## BeOs2Si (space group Fm-3m, cubic), wavelength: 400, thickness: 10
r²SCAN results
b* color value (+ yellow, − blue): 63
C* (CIE L*C*h): 64
fraction of incident solar radiation absorbed by a flat surface: 21 %
VLT of a 10 nm film: 63 %
bandwidth of hyperbolic dispersion: 0.00 eV

## Zr3KAsS4 (space group Pmma, orthorhombic), wavelength: 633, thickness: 10
r²SCAN+rVV10 results
b* color value (+ yellow, − blue): -11
C* (CIE L*C*h): 12
fraction of incident solar radiation absorbed by a flat surface: 69 %
visible light transmission (VLT) at 10 nm film thickness: 66 %
bandwidth of hyperbolic dispersion: 0.20 eV
reflectance contrast between polarisations at 633 nm: 3 points

## lanthanum monochloride (space group P63/mmc, hexagonal), wavelength: 633, thickness: 10
r²SCAN+rVV10 results
b* color value (+ yellow, − blue): 12
C* (CIE L*C*h): 13
fraction of incident solar radiation absorbed by a flat surface: 40 %
visible light transmission (VLT) at 10 nm film thickness: 54 %
bandwidth of hyperbolic dispersion: 0.89 eV
reflectance contrast between polarisations at 633 nm: 52 points

## MgAgCd (space group I4mm), wavelength: 350, thickness: 10
GGA-PBEsol results
b* color value (+ yellow, − blue): -5
C* (CIE L*C*h): 5
fraction of incident solar radiation absorbed by a flat surface: 24 %
visible light transmission (VLT) at 10 nm film thickness: 16 %
bandwidth of hyperbolic dispersion: 0.00 eV
reflectance contrast between polarisations at 350 nm: 0 points

## Os3CsO9 (space group P6/mmm, hexagonal), wavelength: 633, thickness: 10
r²SCAN results
b* color value (+ yellow, − blue): 44
C* (CIE L*C*h): 63
fraction of incident solar radiation absorbed by a flat surface: 31 %
visible light transmission (VLT) at 10 nm film thickness: 94 %
bandwidth of hyperbolic dispersion: 0.00 eV
reflectance contrast between polarisations at 633 nm: 0 points

## ordered Sr0.5Ca0.5Au (space group Fm-3m, cubic), wavelength: 633, thickness: 10
GGA-PBEsol results
b* color value (+ yellow, − blue): -8
C* (CIE L*C*h): 18
fraction of incident solar radiation absorbed by a flat surface: 37 %
visible light transmission (VLT) at 10 nm film thickness: 57 %
bandwidth of hyperbolic dispersion: 0.00 eV
reflectance contrast between polarisations at 633 nm: 0 points

## Na21Ba5B24 (space group P4/mmm), wavelength: 800, thickness: 10
r²SCAN results
b* color value (+ yellow, − blue): 36
C* (CIE L*C*h): 40
fraction of incident solar radiation absorbed by a flat surface: 32 %
visible light transmission (VLT) at 10 nm film thickness: 84 %
bandwidth of hyperbolic dispersion: 0.00 eV
reflectance contrast between polarisations at 800 nm: 4 points

## NiLiGe2 (space group Pbam, orthorhombic), wavelength: 800, thickness: 10
r²SCAN results
b* color value (+ yellow, − blue): 3
C* (CIE L*C*h): 4
fraction of incident solar radiation absorbed by a flat surface: 36 %
visible light transmission (VLT) at 10 nm film thickness: 21 %
bandwidth of hyperbolic dispersion: 0.00 eV
reflectance contrast between polarisations at 800 nm: 2 points

## GaZnMg (space group P63mc, hexagonal), wavelength: 300, thickness: 10
GGA-PBEsol results
b* color value (+ yellow, − blue): 2
C* (CIE L*C*h): 2
fraction of incident solar radiation absorbed by a flat surface: 21 %
visible light transmission (VLT) at 10 nm film thickness: 11 %
bandwidth of hyperbolic dispersion: 0.00 eV
reflectance contrast between polarisations at 300 nm: 11 points

## SrPd2Ga2 (space group I4/mmm), wavelength: 633, thickness: 10
GGA-PBEsol results
b* color value (+ yellow, − blue): 19
C* (CIE L*C*h): 19
fraction of incident solar radiation absorbed by a flat surface: 30 %
visible light transmission (VLT) at 10 nm film thickness: 49 %
bandwidth of hyperbolic dispersion: 0.00 eV
reflectance contrast between polarisations at 633 nm: 9 points

## Th2PbN2 (space group I4/mmm, tetragonal), wavelength: 633, thickness: 10
r²SCAN results
b* color value (+ yellow, − blue): -21
C* (CIE L*C*h): 22
fraction of incident solar radiation absorbed by a flat surface: 55 %
VLT of a 10 nm film: 69 %
bandwidth of hyperbolic dispersion: 1.13 eV

## Zn4PdCa (space group P-6m2, hexagonal), wavelength: 532, thickness: 10
GGA-PBEsol results
b* color value (+ yellow, − blue): 24
C* (CIE L*C*h): 24
fraction of incident solar radiation absorbed by a flat surface: 28 %
visible light transmission (VLT) at 10 nm film thickness: 46 %
bandwidth of hyperbolic dispersion: 0.00 eV
reflectance contrast between polarisations at 532 nm: 15 points

## CuCa2LiSb4 (space group P-4m2, tetragonal), wavelength: 633, thickness: 10
GGA-PBEsol results
b* color value (+ yellow, − blue): 27
C* (CIE L*C*h): 28
fraction of incident solar radiation absorbed by a flat surface: 35 %
visible light transmission (VLT) at 10 nm film thickness: 66 %
bandwidth of hyperbolic dispersion: 0.02 eV
reflectance contrast between polarisations at 633 nm: 47 points

## BiAcTe (space group I4/mmm, tetragonal), wavelength: 555, thickness: 200
GGA-PBEsol results
b* color value (+ yellow, − blue): -7
C* (CIE L*C*h): 9
fraction of incident solar radiation absorbed by a flat surface: 52 %
visible light transmission (VLT) at 200 nm film thickness: 1 %
bandwidth of hyperbolic dispersion: 1.05 eV
reflectance contrast between polarisations at 555 nm: 9 points

## Tl2SrNa (space group Fm-3m, cubic), wavelength: 800, thickness: 10
GGA-PBEsol results
b* color value (+ yellow, − blue): 29
C* (CIE L*C*h): 29
fraction of incident solar radiation absorbed by a flat surface: 24 %
visible light transmission (VLT) at 10 nm film thickness: 55 %
bandwidth of hyperbolic dispersion: 0.00 eV
reflectance contrast between polarisations at 800 nm: 0 points

## Pd2Ga (space group Pnma), wavelength: 633, thickness: 10
r²SCAN results
b* color value (+ yellow, − blue): 7
C* (CIE L*C*h): 7
fraction of incident solar radiation absorbed by a flat surface: 37 %
visible light transmission (VLT) at 10 nm film thickness: 26 %
bandwidth of hyperbolic dispersion: 0.00 eV
reflectance contrast between polarisations at 633 nm: 5 points

## SnInMg4Li (space group P4/mmm, tetragonal), wavelength: 250, thickness: 10
GGA-PBEsol results
b* color value (+ yellow, − blue): -3
C* (CIE L*C*h): 5
fraction of incident solar radiation absorbed by a flat surface: 37 %
visible light transmission (VLT) at 10 nm film thickness: 7 %
bandwidth of hyperbolic dispersion: 0.00 eV
reflectance contrast between polarisations at 250 nm: 0 points

## Rh2BaB2 (space group I4/mmm, tetragonal), wavelength: 633, thickness: 10
GGA-PBEsol results
b* color value (+ yellow, − blue): 1
C* (CIE L*C*h): 2
fraction of incident solar radiation absorbed by a flat surface: 57 %
visible light transmission (VLT) at 10 nm film thickness: 36 %
bandwidth of hyperbolic dispersion: 0.00 eV
reflectance contrast between polarisations at 633 nm: 11 points

## YSeS (space group P4/nmm, tetragonal), wavelength: 633, thickness: 10
GGA-PBEsol results
b* color value (+ yellow, − blue): 31
C* (CIE L*C*h): 35
fraction of incident solar radiation absorbed by a flat surface: 44 %
visible light transmission (VLT) at 10 nm film thickness: 80 %
bandwidth of hyperbolic dispersion: 1.80 eV
reflectance contrast between polarisations at 633 nm: 48 points

## BaTl5 (space group P6/mmm), wavelength: 250, thickness: 10
GGA-PBEsol results
b* color value (+ yellow, − blue): 0.00
C* (CIE L*C*h): 2
fraction of incident solar radiation absorbed by a flat surface: 24 %
visible light transmission (VLT) at 10 nm film thickness: 26 %
bandwidth of hyperbolic dispersion: 0.00 eV
reflectance contrast between polarisations at 250 nm: 12 points

## half-Heusler AuLiSb, wavelength: 633, thickness: 10
GGA-PBE results
b* color value (+ yellow, − blue): 17
C* (CIE L*C*h): 35
fraction of incident solar radiation absorbed by a flat surface: 40 %
VLT of a 10 nm film: 71 %
bandwidth of hyperbolic dispersion: 0.00 eV

## Ni2TiLi (space group Fm-3m, cubic), wavelength: 350, thickness: 10
GGA-PBEsol results
b* color value (+ yellow, − blue): -3
C* (CIE L*C*h): 4
fraction of incident solar radiation absorbed by a flat surface: 40 %
visible light transmission (VLT) at 10 nm film thickness: 19 %
bandwidth of hyperbolic dispersion: 0.00 eV
reflectance contrast between polarisations at 350 nm: 0 points

## ZnPdCl5 (space group I-4), wavelength: 633, thickness: 10
GGA-PBE results
b* color value (+ yellow, − blue): 13
C* (CIE L*C*h): 13
fraction of incident solar radiation absorbed by a flat surface: 64 %
VLT of a 10 nm film: 70 %
bandwidth of hyperbolic dispersion: 1.08 eV

## LiInI (space group P-1), wavelength: 633, thickness: 10
r²SCAN+rVV10 results
b* color value (+ yellow, − blue): 1
C* (CIE L*C*h): 3
fraction of incident solar radiation absorbed by a flat surface: 40 %
visible light transmission (VLT) at 10 nm film thickness: 67 %
bandwidth of hyperbolic dispersion: 2.91 eV
reflectance contrast between polarisations at 633 nm: 49 points